Computed values

Sc<sub>2</sub>Fe<sub>3</sub>Al (P6<sub>3</sub>/mmc), substitutional Y impurity at the Sc site (YSc), sublattice concentration 1/12
functional: PBEsol
density of states within about 0.4 eV of the Fermi level: 0.926 states/eV per atom
spin polarisation near the Fermi level: -13.08 %
net spin moment of the cell: 19.72 μB
largest spin moment on one atom: 1.457 μB

AgCuAl<sub>3</sub> (P-3m1), substitutional Pd impurity at the Ag site (PdAg), sublattice concentration 1/8
functional: BEEF-vdW
density of states within about 0.4 eV of the Fermi level: 0.290 states/eV per atom

VW<sub>5</sub>N<sub>6</sub> (P-6m2)
functional: r²SCAN+SOC
density of states within about 0.4 eV of the Fermi level: 0.494 states/eV per atom

Yb<sub>3</sub>Si<sub>5</sub> (P31m), substitutional Ge impurity at the Si site (GeSi) (3-fold site), sublattice concentration 1/15
functional: PBEsol
remark: doubtful
density of states within about 0.4 eV of the Fermi level: 3.125 states/eV per atom

Ba<sub>2</sub>MgPd<sub>4</sub>In<sub>3</sub> (P-4m2)
functional: HSE06
density of states within about 0.4 eV of the Fermi level: 0.444 states/eV per atom

Ni<sub>3</sub>Ga<sub>7</sub> (Im-3m), substitutional Pt impurity at the Ni site (PtNi), sublattice concentration 1/12
functional: HSE06
density of states within about 0.4 eV of the Fermi level: 0.193 states/eV per atom

Ti<sub>2</sub>GaGe<sub>3</sub> (Amm2)
functional: HSE06
density of states within about 0.4 eV of the Fermi level: 0.268 states/eV per atom

Ti (P6/mmm), Nb substitutional (NbTi) (11-fold site), sublattice concentration 1/48
functional: r²SCAN+D3(BJ)+SOC
density of states within about 0.4 eV of the Fermi level: 1.022 states/eV per atom

Pt<sub>9</sub>AgCu<sub>2</sub> (P4/mmm), substitutional Pb impurity at the Ag site (PbAg), sublattice concentration 1/4
functional: r2SCAN
density of states within about 0.4 eV of the Fermi level: 0.804 states/eV per atom

Ca<sub>2</sub>Zn<sub>3</sub>Ga<sub>4</sub>Al (P-4m2), neutral missing Zn atom (VZn) (8-fold site), 30 atoms per supercell
functional: LDA
density of states within about 0.4 eV of the Fermi level: 0.338 states/eV per atom

Sc<sub>8</sub>As<sub>3</sub>SeS<sub>4</sub> (R-3m), substitutional Te impurity at the S site (TeS) (site 1 of 2), sublattice concentration 1/8
functional: HSE06
density of states within about 0.4 eV of the Fermi level: 0.356 states/eV per atom

TiNb<sub>7</sub> (I4/mmm), substitutional Sn impurity at the Nb site (SnNb) (site 2 of 3), sublattice concentration 1/28
functional: PBEsol
density of states within about 0.4 eV of the Fermi level: 1.333 states/eV per atom

TiVS2 (P-31m)
functional: TPSS
density of states within about 0.4 eV of the Fermi level: 0.751 states/eV per atom

Fe<sub>13</sub>Ge<sub>3</sub> (Pm-3m)
functional: PBEsol
density of states within about 0.4 eV of the Fermi level: 0.974 states/eV per atom
spin polarisation near the Fermi level: -1.04 %
largest spin moment on one atom: 2.478 μB

Ti<sub>2</sub>CoNiSi<sub>2</sub> (Pmc2<sub>1</sub>), neutral Ni antisite on the Ti site (NiTi) (next to 4 Co, 2 Ni and 5 Si), 24 atoms per supercell
functional: mBEEF
remark: doubtful: the average over energy may be far from the value at the Fermi level itself, and can even change the other way
density of states within about 0.4 eV of the Fermi level: 0.709 states/eV per atom

LaPdAs (P6<sub>3</sub>/mmc), substitutional Sb impurity at the As site (SbAs), sublattice concentration 1/8
functional: HSE06
remark: doubtful: the average over energy may be far from the value at the Fermi level itself, and can even change the other way
density of states within about 0.4 eV of the Fermi level: 0.339 states/eV per atom

V12RuGe3 (Pmmm)
functional: vdW-DF-C09
density of states within about 0.4 eV of the Fermi level: 1.008 states/eV per atom

Al<sub>5</sub>Si (P31m), substitutional Ga impurity at the Si site (GaSi), sublattice concentration 1/12
functional: r²SCAN+SOC
density of states within about 0.4 eV of the Fermi level: 0.403 states/eV per atom

Ti<sub>3</sub>ZnC<sub>2</sub> (P6<sub>3</sub>/mmc)
functional: PBEsol
density of states within about 0.4 eV of the Fermi level: 0.516 states/eV per atom

Pd<sub>2</sub>Au<sub>8</sub>InSn (P-1)
functional: r2SCAN
density of states within about 0.4 eV of the Fermi level: 0.304 states/eV per atom
energy of mixing from PdAu4In and PdAu4Sn in the C2/m structure: -0.981 meV/atom

LaYAl<sub>2</sub> (P4/mmm), substitutional Pb impurity at the Al site (PbAl), sublattice concentration 1/16
functional: HSE06
density of states within about 0.4 eV of the Fermi level: 0.372 states/eV per atom

Ge<sub>5</sub>Te<sub>6</sub> (C2/m), neutral missing Te atom (VTe) (site 2 of 3), 33 atoms per supercell
functional: rVV10
density of states within about 0.4 eV of the Fermi level: 0.358 states/eV per atom

W<sub>3</sub>ZrS<sub>6</sub>Te<sub>2</sub> (Imm2)
functional: r2SCAN
density of states within about 0.4 eV of the Fermi level: 0.372 states/eV per atom

Cd<sub>5</sub>STe<sub>3</sub>Se (Cm)
functional: r2SCAN
density of states within about 0.4 eV of the Fermi level: 0.285 states/eV per atom